Simulation summary

## orthorhombic ZrSi2C3 (Imm2)
AM05 results
remark: doubtful: the gap is so narrow that the bands may be inverted
electron effective mass: 0.32 m_e